[DFT-PBEsol] (010) ordered Hf0.5Zr0.5O2 surface (Pc), 10.1 Å film: mean NN distance = 2.049 Å, film thickness t from the outermost nuclear positions = 9.246 Å, minimum interatomic distance = 1.956 Å